Calculated properties

H2O* → OH* + H* on Ru(0001) with 1.9 chd per nm², 1.59 nm² cell, chd: 1,3-cyclohexadiene; RPBE//rev-vdW-DF2; reaction barrier measured from the adsorbed reactant: 0.69 eV; E_a,rev (from separately adsorbed products): 1.19 eV
chlorinated m-HfO2(-111) with 9.2 Cl/nm², reaction Hf* + 4 Cl* + CNCH3(g) → Hf vacancy + HfCl4(CNCH3)(g) at a top Hf atom (originally bonded to 4 O and 3 Cl), in-plane supercell area: 1.31 nm2; HSE06-D3(BJ)//r²SCAN+rVV10 (remark: not checked against measurements; includes the strain of a crowded layer; may include a rearrangement of the surface); total reaction energy per atom removed: 1.04 eV
SiGe (F-43m) with Mg on 6.25% of the Si sites (1.5×10²¹ cm⁻³), ordered alloy, periodic array of neutral dopants, at the undoped r2SCAN lattice, no spin-orbit coupling; DFT (r2SCAN) (remark: not checked against measurements); E_v(doped) − E_v(undoped) for the lowest sublevel of the split edge: -0.741 eV; spectral weight carried by the lowest component of the split valence band maximum: 21 %; E_v(doped) − E_v(undoped) for the second-lowest sublevel of the split edge: 0.407 eV; weight of the second-lowest split VBM level in the spectral function: 75 %
clean InAs(110) surface, neutral Mg atom on In's site, 1.57 nm² simulation cell; r²SCAN+rVV10; average length of the bonds to the host lattice formed by magnesium in the topmost atomic plane: 2.58 Å; avg. Mg-host bond length (Mg in atomic layer 2): 2.63 Å; mean distance from Mg in the third atomic layer to its bonded host neighbours: 2.60 Å; average magnesium–host bond distance in the fourth atomic layer: 2.59 Å; mean bond length ⟨d(Mg–host)⟩ for Mg at a site in the 6th atomic layer: 2.59 Å
cubic MgZn3Se4 (P-43m), N at the Se position, alloy with ordered site occupancies; hybrid DFT (HSE06); closest nitrogen–selenium distance, charge state +1: 1.98 Å; off-center displacement of N (charge state +1): 1.17 Å; closest nitrogen–zinc distance, charge state 0: 1.94 Å; off-center displacement of N (charge state 0): 0.55 Å
O on C's site near the interface of SiO2 on the polar faces of 4H-SiC, 3.6 Å into the 4H-SiC from interface 2, the C face, (000-1), of 4H-SiC against SiO2, at a site bonded to 4 Si; hybrid DFT (HSE06) (remark: one site in one model); total spin magnetic moment (q = -1): 1 μB; minimum bond length at the O atom (O–Si bond), charge state -1: 1.826 Å; partial charge of the oxygen atom from intrinsic atomic orbitals, charge state -1: -0.82 e; Hirshfeld spin population of the most spin-polarized atom, Si, charge state -1: 0.09 μB
dangling bond on an In atom bonded to two P and one O, close to the interface of In-terminated InP(001) with Al2O3, 0.4 Å into the InP from interface 2, the lower cation-terminated (001) face of InP against Al2O3, total charge 0, reaction: In• + NH3 → In-NH2 + H; HISS (remark: one path at one site in one model; the released atom ends up bonded, not free; not checked against measurements); back-reaction barrier, E_b,rev: 0.91 eV
interphase-boundary diffusion of In along coincidence-matched Cu(111)/N-terminated WC-prototype TaN(0001), 4:3 surface unit cells, twist angle 30°, in-plane strain in TaN of -0.6% and -0.6%; DFT (r2SCAN) (remark: this method missed its lab check; an idealized interface); energy of In in the substitutional position above its ground-state configuration there: 0.00 eV; relative energy of the substitutional In–vacancy pair on Cu sites, referenced to the most stable In state there: 0.07 eV
antiparallel MgBr2/ZrSe2 heterobilayer with AbC BaC stacking (MgBr2 on top), stacking listed bottom to top, anions in uppercase, layers strained to a common in-plane lattice constant; HSE06 on r²SCAN+rVV10 geometries (remark: not checked against measurements); VBM at Γ relative to the vacuum level above: -6.156 eV; wavefunction weight on layer 1 from the bottom at the valence band edge E_v: 100 %; wavefunction weight on layer 2 from the bottom at the valence band edge E_v: 0.00 %; conduction band edge at M with respect to the vacuum level above the slab: -4.927 eV; projected weight of the lowest-energy conduction band state on layer 1 from the bottom: 100 %; projected weight of the lowest-energy conduction band state on layer 2 from the bottom: 0.00 %
amorphous gallium zinc oxide with an atomic Ga:Zn ratio of 2:1, O atom (bonded to 2 Ga and 1 Zn; 2.80 Å from the defect) at interstitial H (charge -1; as H on metal; nearest metals Ga at 1.6 Å, Ga at 2.5 Å, Ga at 2.9 Å, Ga at 3.0 Å and Ga at 3.2 Å); LAK on r²SCAN geometries (remark: such values missed their lab check; a learned potential made the glass; usually not the lowest form at this charge); C_Q(¹⁷O): 5.55 MHz
an As dangling bond (backed by two Ga and one In) near the interface of Al2O3 on In0.5Ga0.5As(110), 1.0 Å into the In0.5Ga0.5As from interface 1, the upper (110) face of In0.5Ga0.5As against Al2O3, total charge 0, reaction: As• + H2O → As-OH + H; DFT (r2SCAN) (remark: one path at one site in one model; the released atom ends up bonded, not free; an end point may not be fully relaxed; the path dips below its start; not checked against measurements); ΔE_rxn: 1.12 eV
CH(a) + O(a) → OH(a) + C(a) step at the iridium (100) surface; RPBE//rev-vdW-DF2 (remark: not checked against measurements); energy of reaction with all species adsorbed separately: 0.06 eV
Ni2Si (Pnma), cleavage on the (001) plane, Co2Si-type structure, axes b < a < c, cut between atomic planes 0.63 Å apart, with Ni outermost on both sides; DFT (r2SCAN); tensile stress across the cleavage plane when rigidly opened by 1.05 Å: 24.7 GPa; tensile stress across the cleavage plane when rigidly opened by 1.4 Å: 16.4 GPa; tensile stress across the cleavage plane when rigidly opened by 1.9 Å: 9.25 GPa; tensile stress across the cleavage plane when rigidly opened by 2.6 Å: 4.11 GPa; tensile stress across the cleavage plane when rigidly opened by 3.6 Å: 1.21 GPa
the aqueous cleavage of the Si-O bond of Si(NH2)3-OSiH3 (a cluster model of silicon oxynitride) by HF with HCl, 3 further explicit waters, etchant at 1 mol/L, its parts already together, associative path; ωB97M-V/SMD//B3LYP-D4 (remark: this method missed its lab check; the change with temperature is unreliable; probably overstates the barrier, as another protonated group would leave first); Gibbs free energy barrier at 80 °C (largest rise from the reactants or any preceding minimum, including off-path minima): 103.3 kJ mol⁻¹; log10 of the Eyring rate constant per bond (s⁻¹) at 80 °C and 1 M preassociated etchant: -2.4
gaseous CF3COF, name: trifluoroacetyl fluoride; binary-encounter-Bethe (BEB) theory on G0W0 levels//ωB97X-D3(BJ) (remark: not checked against measurements); electron energy at the ionization cross section maximum: 117 eV
bilayer In2S3 in the α-In2Se3 structure with oppositely polarized layers (octahedral sides inward, AbBcA BaCcB stacking), +4% equibiaxial strain, bottom-up stacking notation, uppercase anions; rev-vdW-DF2 (remark: not checked against measurements); calculated band gap E_g: 0.4 eV
amorphous indium zinc oxide with an atomic In:Zn ratio of 1:2, O atom (bonded to 1 In and 3 Zn; 3.24 Å from the defect) at interstitial H (charge -1; as H on metal; nearest metals Zn at 1.8 Å, In at 1.9 Å, In at 2.3 Å, Zn at 2.8 Å and Zn at 3.2 Å); DFT (r2SCAN) (remark: such values missed their lab check; a learned potential made the glass; usually not the lowest form at this charge; includes a lasting rearrangement of the glass); C_Q(¹⁷O): -1.34 MHz; η (EFG): 0.60
HZO (Pc), pair made of W at the Hf position and Al at the Zr position, polar orthorhombic phase, Hf and Zr in alternate (001) planes, charge -1, spin 1, about C1 symmetry, nucleus: Hf with 7 O at 2.05 to 2.24 Å, 3.46 Å from the atom with the most spin; hybrid DFT (HSE06) (remark: hardly checked against measurements for such a metal; the isotropic part lacks core polarization); Hf-177 isotropic HFCC: 6.93 MHz; dipolar ¹⁷⁷Hf hyperfine coupling constant T (A∥ = a_iso + 2T): 0.32 MHz
Ge(100)-(2×1)-H with singly H-terminated dimer atoms, reaction Ge-H* + SiH2Cl2 → Ge-Cl* + SiH3Cl (ligand's swap with surface hydrogen), 1.28 nm² simulation cell; transition-state theory on ωB97M-V//r²SCAN+rVV10 (remark: not checked against measurements); base-10 logarithm of the per-site rate (s⁻¹, per free site) of barrier crossing from the gas at 1 Torr and 100 °C: -14.7; base-10 logarithm of the per-site rate (s⁻¹, per free site) of barrier crossing from the gas at 1 Torr and 200 °C: -11.3; base-10 logarithm of the per-site rate (s⁻¹, per free site) of barrier crossing from the gas at 1 Torr and 300 °C: -9.0; base-10 logarithm of the per-site rate (s⁻¹, per free site) of barrier crossing from the gas at 1 Torr and 400 °C: -7.3; base-10 logarithm of the rate constant (s⁻¹) at 100 °C, with the adsorbed state as the initial state: -7.9; base-10 logarithm of the rate constant (s⁻¹) at 200 °C, with the adsorbed state as the initial state: -3.6
Ta at the Σ13 (431)[-111] symmetric tilt grain boundary in fcc Cu, Cu substitutional site, 2.4 Å off the boundary plane, 1 solute/0.98 nm²; DFT (r2SCAN) (remark: this method missed its lab check); E_seg relative to a substitutional site in bulk Cu (negative if bound): -0.33 eV
vacancy-compensated Lu-doped Pca2₁ Hf0.5Zr0.5O2, Lu on 6.25% of cation sites and vacancies on 1.56% of O sites, epitaxially strained to the (111) plane of the polar phase at 0% biaxial strain, in its own lowest-energy orientation, single Hf15Zr15Lu2O63 SQS; r²SCAN+rVV10; cell volume per cation: 33.77 Å³; average biaxial film stress σ_f (compressive negative): 0.2 GPa
hydroxylated hexagonal La2O3(0001) (10.0 OH/nm²), O atom (in HO2; bonded to O, and to 3 La of the surface) of the adsorbed product of the step OH* + H2O2 → OOH* + H2O, θ = 0.83 nm⁻²; r²SCAN ΔSCF on r²SCAN+rVV10 geometries (remark: its lab check passed, but had no case like this; one of several forms of this termination; the surface is metastable, as it has a lower form; the product may have lower forms; a little less sure, as it converged slowly); O 1s binding energy (referenced to the vacuum level of the adsorbate-free surface, calibrated to one measured line): 535.20 eV
amorphous indium zinc oxide with an atomic In:Zn ratio of 2:1, In atom (bonded to 6 O; 3.11 Å from the defect) at interstitial H (charge -1; as H on metal; nearest metals In at 1.9 Å, In at 1.9 Å, In at 2.5 Å, In at 3.1 Å and In at 3.4 Å); DFT (r2SCAN) (remark: not checked against measurements; a learned potential made the glass; the structure isn't a minimum in HSE06; usually not the lowest form at this charge; includes a lasting rearrangement of the glass; without the cell's charged background, about 0.2 eV higher per unit of positive charge; with the core hole its sign may differ); ΔE_B(In 1s, initial state) with respect to the pristine-film In average: -0.15 eV; In 1s binding energy shift without final-state effects, relative to the same atom in the absence of the defect: 0.07 eV
O interstitial defect in the vicinity of the monoclinic HfO2(001)/a-SiO2 interface, 2.1 Å into the monoclinic HfO2 from interface 1, bonded to 1 O at charge +2, bonded to 1 Hf + 2 Si at charge -2; HISS (remark: one site in one model; includes a wider rearrangement of the stack; the defect moves or rebonds away from this site; not converged with the cell's size; the same calculation in HSE06 missed its lab check); effective correlation energy U_eff at charge state -1: -0.79 eV